First-principles data

| formula | symmetry | case | method | remark | surface energy [J/m²] |
|---|---|---|---|---|---|
| C3La2N6 | C2/m, monoclinic | (100) surface plane | r2SCAN+rVV10 | - | 0.57 |
| Zn3Al2Te6 | C2 | (10-2) surface | r2SCAN+rVV10 | - | 0.50 |
| Zn15Be16SnTe32 | I-4m2 | (112) surface | r²SCAN | - | 0.56 |
| Li2AgGa2 | R-3m | (01-15) surface | r²SCAN | - | 0.71 |
| scheelite-type sodium perrhenate | - | (112) surface plane | r²SCAN | - | 0.23 |
| A15 triniobium tin | Pm-3n, cubic | (310) surface plane | r²SCAN | - | 2.09 |
| Cd7CrCu16S16Sn8Te16 | Fmm2, orthorhombic | (001) surface plane | r2SCAN+rVV10 | - | 0.51 |
| ordered Mg0.75Cd0.25S | P-43m, cubic | (331) surface plane | r2SCAN+rVV10 | - | 0.90 |
| AcTiGe3 (actinium titanium germanide) | P6_3/mmc, hexagonal | (11-20) surface plane | r²SCAN | - | 1.16 |
| Zr3SnN2 (zirconium tin nitride) | P6_3/mmc, hexagonal | (10-11) surface plane | r²SCAN | - | 1.59 |
| La4Pt3Te | P63/mmc | (10-16) surface | r2SCAN+rVV10 | perhaps lowered by a distortion | 1.04 |
| delafossite platinum cobaltate | - | (01-12) surface plane, spin-unpolarized | r²SCAN | - | 1.57 |